First-principles data

Ga4 Mg2 Sm1 [Immm, #71] by r²SCAN => energy of formation -0.4 eV per atom
LaIrGeO [P4/nmm] by r²SCAN => energy of formation -2.0 eV per atom
Al2 Ge2 O7 [C2/c, #15] by HSE => energy of formation -2.4 eV per atom
AgZn2InTe4 [I-42m] by HSE06+D3 => energy of formation -0.4 eV per atom
Ga2 Hg5 Te8 [I-4m2, #119] by r2SCAN+rVV10 => energy of formation -0.2 eV per atom
Mn3 Se6 Si2 [P-31c, #163] by r²SCAN => energy of formation -0.7 eV per atom
Al1 Ge1 V6 [Pm-3, #200] by r²SCAN => energy of formation -0.3 eV per atom
Y2Rh3In5 [Cmc21] by r2SCAN+rVV10 => energy of formation -0.7 eV per atom
C1 Hf2 [P-3m1, #164] by r²SCAN => energy of formation -0.7 eV per atom
B2 Ir3 U1 [P6/mmm, #191] by r²SCAN => energy of formation -0.6 eV per atom
P2 Se1 Y3 [P-3m1, #164] by r²SCAN => energy of formation -2.0 eV per atom
Ag2 Pt1 Y3 [P-3m1, #164] by r²SCAN => energy of formation -0.7 eV per atom
scandium(III) molybdate (Sc2Mo3O12) [Pbcn, #60] by HSE => energy of formation -2.5 eV per atom
sulvanite-type copper vanadium selenide by r2SCAN+rVV10 => energy of formation -0.5 eV per atom
Mo1 Pd3 [R-3m, #166] by r²SCAN => energy of formation 0.0 eV per atom
Al3 Ni2 Y5 [Cmcm, #63] by r²SCAN => energy of formation -0.4 eV per atom
yttrium platinum bismuth (YPtBi) [F-43m, #216] by GGA-PBEsol => energy of formation -1.1 eV per atom
ThSi2-type yttrium disilicide by r²SCAN => energy of formation -0.6 eV per atom
Ca1 La4 Mo2 O12 [P-1, #2] by r2SCAN+U => energy of formation -3.2 eV per atom
stannite-type Cu2HgSnTe4 by r²SCAN => energy of formation -0.2 eV per atom
BaGa12O19 [P63mc] by HSE => energy of formation -2.0 eV per atom
In2 Mg2 Se5 [P-3m1, #164] by r2SCAN+rVV10 => energy of formation -1.0 eV per atom
C1 Lu3 O2 [C2/c, #15] by r²SCAN => energy of formation -2.4 eV per atom
Mg2Ga2Te5 [P-3m1] by HSE => energy of formation -0.7 eV per atom